| Formula | Symmetry | Case | Functional | Remark | E_f [eV] |
|---|---|---|---|---|---|
| Ni5InTe | P4/mmm | neutral nickel vacancy (V_{Ni}) (12-fold site), 28-atom cell, from the pure elements | TM | doubtful: it includes the strain energy of another functional's geometry | 1.04 |
| Si2Te | - | neutral silicon on the tellurium site (Si_{Te}) in a sheet, 24-atom cell, Si-rich | optB86b-vdW | doubtful: it includes the strain energy of another functional's geometry | 1.36 |
| NaTi2O4 | Fd-3m | neutral Na vacancy, 28-atom cell, from the pure elements | DFT-LDA | doubtful: it includes the strain energy of another functional's geometry | 2.26 |
| ScAgTe2 | R3m | neutral silver vacancy (V_{Ag}), 28-atom cell, from the pure elements | DFT-LDA | doubtful: it includes the strain energy of another functional's geometry | 0.24 |
| Ga6PAs2Sb3 | Cm | neutral antimony on the arsenic site (Sb_{As}) (site 2 of 2), 36-atom cell, from the pure elements | r²SCAN | - | 0.59 |
| CuZrBr6 | C2 | neutral bromine vacancy (V_{Br}) (next to 1 Cu), 32-atom cell, from the pure elements | BEEF-vdW | doubtful: it includes the strain energy of another functional's geometry | 0.76 |
| ScRhPt2 | P4/mmm | neutral scandium vacancy (V_{Sc}), 32-atom cell, from the pure elements | r2SCAN+SOC | - | 5.20 |
| Sr2Sb2O2S3 | C2/m | neutral antimony self-interstitial (Sb_{i}), 27-atom cell, from the pure elements | HSE | - | 3.23 |